Computed values

PBE predicts that the (100) surface of Sr2HfSnO6 in I4/m (8.7 Å film) has a surface formation energy of 1.11 J/m².